Computed values

As measured, Cr5Si3 (I4/mcm) has a density of 5.82 g/cm³ (T1, tetragonal, calculated from X-ray lattice constants). DFT (r2SCAN) gives Cr5Si3 [I4/mcm] a calculated density of 5.88 g/cc. DFT (r2SCAN) gives orthorhombic AgCa2SrLi [Amm2] a calculated density of 2.75 g/cc, a formation energy ΔEcp relative to the most competing phases of 23 meV/atom, a cohesive energy of the solid of 2.20 eV per atom and a density of states at the Fermi level of 0.88 per eV per atom. an optimally tuned hybrid (PBE-based) predicts that cubic MoSBr [F-43m] has an optimally tuned short-range exact-exchange fraction of 14.2 % and a spread of the WF selected for tuning of 6.62 Å². Experimentally, Gd2Cl3 (Cm) has a density of 5.21 g/cm³ (single crystal, X-ray density, X-ray diffraction). DFT (r2SCAN) gives monoclinic Gd2Cl3 [C2/m] a calculated density of 5.09 g/cc, a formation energy ΔEcp relative to the most competing phases of -20 meV/atom and a cohesive energy of the solid of 4.52 eV per atom. DFT (r2SCAN) gives orthorhombic OsReZr [Cmcm] a calculated density of 15.20 g/cc, a formation energy ΔEcp relative to the most competing phases of -1 meV/atom, a cohesive energy of the solid of 7.56 eV per atom and a density of states at the Fermi level of 0.92 per eV per atom. DFT (r2SCAN) predicts that Cr2ReOsB2 [Fmm2] has a maximum local magnetic moment of 2.07 μ_B, a μ0M of 0.00 T, an absolute spin polarisation at the Fermi level of 0.0 % and an energy of the lowest non-ferromagnetic order relative to the ferromagnetic state of -169 meV per magnetic atom. r2SCAN with independent particles and HSE06's gap gives La2Se3 [P-3m1] (gap: HSE06, wavelength: 589, thickness: 500) a high-frequency dielectric constant ε∞ in the independent-particle approximation of 6.92. DFT (r2SCAN) gives orthorhombic BeGeN2 [Pca21] a V/N of 9.2 Å³ per atom. In the lab, InNaS2 (R-3m) shows a band gap of 2.3 eV. an optimally tuned hybrid with spin-orbit coupling predicts that rhombohedral InNaS2 [R-3m] has a theoretical energy gap of 3.27 eV. the learned potential PET-OMATPES, at its own relaxed structure and not DFT's predicts that monoclinic TaUNaO6 [P21] has an equilibrium volume predicted by a machine-learned interatomic potential of 13.91 Å³ per atom, a MLFF-predicted E_form after MLFF relaxation of -3.036 eV per atom and a ML-potential decomposition energy (negative if stable, all structures relaxed with the same potential) of 24 meV/atom. hybrid DFT (HSE06) gives tetragonal PbS2 [I4/mcm] a theoretical energy gap of 0.53 eV. DFT (r2SCAN) predicts that CrMnB8 [P2/m] has a formation enthalpy of -0.25 eV per atom. hybrid DFT (HSE06) predicts that monoclinic Fe3AgSe5 [Cm] has a theoretical smallest valence-to-conduction band separation at the same k-point of 1.35 eV. r2SCANh gives orthorhombic AlCdPS [Pmm2] a theoretical energy gap of 2.68 eV. hybrid DFT (HSE06) gives monoclinic TiNa2O3 [C2/m] a theoretical smallest valence-to-conduction band separation at the same k-point of 4.97 eV. a learned potential, which relaxed it where DFT didn't gives rhombohedral PtNiO6H6 [R3] a V (MLIP-relaxed) of 7.53 Å³ per atom, an E_form (relaxed and evaluated with an ML potential) of -1.035 eV per atom and a MLIP E_hull (MLIP-relaxed structure) of -3 meV/atom. DFT (r2SCAN) gives HfNi2Si4 [Cmcm] a V/N of 13.7 Å³ per atom. DFT-PBE gives Cs2MnVCl6 [Fm-3m] a magnetic moment per atom of 0.00 μB per atom. r2SCAN+rVV10 predicts that orthorhombic NaZnSiO4H [P212121] has a V/N of 11.8 Å³ per atom. DFT (r2SCAN) predicts that monoclinic Cr5NaSe8 [C2/m] has a theoretical energy gap of 0.51 eV. r2SCAN+U gives monoclinic FeB2O3F2 [Cm] a calculated density of 3.37 g/cc and a formation energy ΔEcp relative to the most competing phases of 16 meV/atom. PET-MAD, by classical dynamics at 300 K predicts that orthorhombic ThSc2SrO6 [Pmc21] (temperature: 2400) has an αL(300 K) from MD with a universal MLIP of 10.4 ×10⁻⁶ K⁻¹. In the lab, EuI2 (P21/c) shows a density of 5.5 g/cm³ (monoclinic, 298 K). r2SCAN+rVV10 predicts that monoclinic EuI2 [P21/c] has a calculated density of 5.64 g/cc, a formation energy ΔEcp relative to the most competing phases of -251 meV/atom and a cohesive energy of the solid of 3.62 eV per atom. DFT (r2SCAN) gives hexagonal ZnLuGe [P63/mmc] a theoretical energy gap of 0.00 eV.